Within PET-OMat-S (machine-learned potential), Mn4FeGe3 in No. 123 is found to have a lowest optical phonon at the zone centre (negative if imaginary) of 58.11 cm⁻¹.

Within r²SCAN, LuTiNO2 in I212121 is found to have a lowest optical phonon at the zone centre (negative if imaginary) of -32.27 cm⁻¹, a mean electronic relative permittivity of 7.131 and a long-wavelength refractive index (mean over directions) of 2.671.

Within GGA-PBEsol, La2AuAg3 in Pmm2 (at 1 GPa) is found to have a lowest optical phonon at the zone centre (negative if imaginary) of 55.17 cm⁻¹.

Within r²SCAN, HgBeS2 in No. 122 is found to have a lowest optical phonon at the zone centre (negative if imaginary) of 45.75 cm⁻¹, a mean electronic relative permittivity of 6.678 and a long-wavelength refractive index (mean over directions) of 2.584.

Within r²SCAN, Zn3Cd2S3Se2 in No. 44 is found to have a lowest optical phonon at the zone centre (negative if imaginary) of 42.36 cm⁻¹, a mean electronic relative permittivity of 5.894 and a long-wavelength refractive index (mean over directions) of 2.428.

Within GGA-PBEsol, ScVO4 (scandium orthovanadate) in No. 13 is found to have a lowest optical phonon at the zone centre (negative if imaginary) of 82.34 cm⁻¹, a mean electronic relative permittivity of 6.707 and a long-wavelength refractive index (mean over directions) of 2.590.

Pb3As4 in No. 215 was studied in PET-OMAD-S (machine-learned potential), where its lowest optical phonon at the zone centre (negative if imaginary) equals 17.14 cm⁻¹.

Within HSE06, Ir2B in No. 58 is found to have a lowest optical phonon at the zone centre (negative if imaginary) of -74.97 cm⁻¹.

Within SevenNet-0 (machine-learned potential), NaLiTe in F-43m is found to have a lowest optical phonon at the zone centre (negative if imaginary) of 142.3 cm⁻¹.

VYOSe2 in No. 12 was studied in GGA-PBEsol, where its lowest optical phonon at the zone centre (negative if imaginary) equals 75.35 cm⁻¹.

Si7C in No. 38 (shear strain of +3.38% between the [100] and [001] directions) was studied in HSE06, where its lowest optical phonon at the zone centre (negative if imaginary) equals 97.68 cm⁻¹.

Zn2Li2RbCsO4 in No. 21 (-1% [001] uniaxial strain) was studied in r2SCAN+D3(BJ)-ATM, where its lowest optical phonon at the zone centre (negative if imaginary) equals 53.69 cm⁻¹, its mean electronic relative permittivity equals 3.423 and its long-wavelength refractive index (mean over directions) equals 1.850.